| crystal | symmetry | system | theory | remark | result |
|---|---|---|---|---|---|
| cubic TiSrO$_3$ | - | Pd interstitial (Pd$_{i}$), chemical potentials referenced to the elemental phases | HSE06 | a lower state may be missing; a hybrid suits this metal reservoir poorly; not checked against measurements | defect formation energy at mid-gap 2.58 eV; equilibrium charge state for a mid-gap Fermi level 2 e; E$_{form}$ at the VBM (q = +2) -0.75 eV; E$_{form}$ at the VBM (q = +1) 2.01 eV; E$_{form}$ at the VBM (q = 0) 5.14 eV |
| 2H-MoS2 | P63/mmc | N on S's site next to W on Mo's site, 2H polytype, at the measured lattice, charge 0, Cs symmetry, local vibrational mode: the 3rd highest of 3 | RPBE | - | mode frequency (harmonic) 537 cm^-1 |
| decomposition of surface-bound MoCl$_5$ to surface-bound MoCl$_4$ and Cl on Mo(321) with 5.4 coadsorbed Al atoms per nm² | - | supercell area of 1.11 nm² | r2SCAN+rVV10//rev-vdW-DF2 | the same calculation in rev-vdW-DF2 missed its lab check on clean surfaces' barriers; it may split as it lands; the top lies below the separated reactants or products | activation energy (E$_a$) relative to the adsorbed reactant state -0.08 eV |
| H$_3$PO$_4$-induced splitting of SiF$_3$-OSiH$_3$ (SiO$_2$ model cluster) at its Si–O bond with H$_3$O⁺ as co-reactant under aqueous conditions | - | associative mechanism, 3 additional explicit waters, preformed etchant complex at 1 mol/L | r2SCAN-D4/SMD//B3LYP-D4 | this method missed its lab check | Gibbs free energy of the reactant complex relative to the separated reactants at 25 °C 32.2 kJ/mol; G(TS1) − G(separated reactants) for Si–O formation at 25 °C 43.2 kJ/mol; Gibbs free energy of the first intermediate (adduct) relative to the separated reactants at 25 °C 23.6 kJ/mol; Gibbs free energy change from the isolated reactants to the second transition state (hydrogen transfer) at 25 °C 37.6 kJ/mol; Gibbs free energy change from the separated reactants to the second intermediate, an adduct, at 25 °C 37.8 kJ/mol; G$_{rel}$ of the product complex (25 °C, reference: infinitely separated reactants) 35.2 kJ/mol |
| HfSiO$_4$ | I4$_1$/amd | Fe-for-Si substitution (Fe$_{Si}$) | DD-RSH-CAM | a charge may not be stable; a further charge may be stable; the carriers may be the host's own; this method missed its lab check | lowest stable defect charge state -4 e |
| TiSi2 | Fddd | S on Si's site near Si on Ti's site, with a the shortest axis and c the longest | r²SCAN | - | relaxation volume in a 192-site supercell 3.0 Å3; minimum interatomic distance between the defect atom and Ti 2.41 Å; QTAIM charge of the S defect atom -1.10 e |
| diamond (C) | - | H interstitial next to substitutional Ge (H$_{i}$–Ge$_{C}$), charge +1, C1 symmetry, atom: the defect's H, with 2 C as neighbours | r²SCAN | - | ∠(C–H–C) 143 deg |
| SiH$_3$SiHSiH$_3$ adsorbate on Ni/Si-terminated NiSi(111) with a preadsorbed iPr-dad density of 0.6 nm⁻² | - | 1.54 nm² cell, iPr-dad: 1,4-diisopropyl-1,4-diazabutadiene | r2SCAN+rVV10//rev-vdW-DF2 | the same calculation in rev-vdW-DF2 missed its lab check on clean surfaces | formation energy (reference species: SiH$_4$(g), H$_2$(g)) -1.26 eV |
| TaN(100) (cubic, clean, distorted) | - | surface Ta atom (bonded to 5 N, and to Ru of the adsorbate; level with the adsorbate-free surface's top heavy atom) beside intact adsorbed Ru(EtCp)2, adsorption density 0.65 nm⁻² | r2SCAN ΔSCF on r2SCAN+rVV10 geometries | its lab check passed, but had no case like this; the thin slab distorts; the surface is metastable, as it has a lower form; a lower magnetic state wasn't used; partly dissociated, with a bond stretched by over 18%; the slab is probably too thin, so it may be 0.4 eV off; a bond of the surface opens | ΔBE(Ta 4f7/2) vs. the substrate peak -0.07 eV; initial-state component of the Ta 4f7/2 binding energy shift with respect to the substrate line -0.48 eV; Ta 4f7/2 core-level shift from the substrate line (final-state part only) 0.41 eV |
| amorphous Si$_3$N$_4$ with surface NH$_2$ (4.3 nm⁻²) and NH (4.3 nm⁻²) | - | band of the N-H stretch of weakly hydrogen-bonded NH bonded to two Si (one mode per cell) at the reacting site after the step N-H* + Hf(NMe2)4 → N-Hf(NMe2)3* + HNMe2, 1.2 nm² surface cell | GGA-PBEsol | not checked against measurements; one small patch, and a learned potential made the glass; the product may have lower forms | per-cell infrared absorption intensity for light polarized normal to the surface 16 km/mol |
| dehydrated amorphous SiO$_2$ surface exposing strained silicon atoms and bearing 1.4 free OH groups per square nanometer | - | N atom (bonded to 2 C and Si, and to Si of the surface) of intact adsorbed SiH2(NEt2)2, adsorption density 0.69 nm⁻² | HSE06 ΔSCF on r2SCAN+rVV10 geometries | not checked against measurements; one small patch, and a learned potential made the glass; the surface is metastable, as it has a lower form; at best metastable, as a reacted form is lower | N 1s core-level BE shift referenced to N bonded to 2 C and Si in the isolated BDEAS precursor 2.39 eV |
| bilayer of H-WSeTe (Se-W-Te from the bottom) on H-WSeTe (Te-W-Se from the bottom) sliding from AbA BcB to AbA CaC stacking | - | sites labeled bottom to top, uppercase for anions and lowercase for cations | rev-vdW-DF2 | the same calculation in r2SCAN+rVV10 missed its lab check; sensitive to the choice of valence shells | shear domain wall width (Frenkel-Kontorova model) 3.77 nm |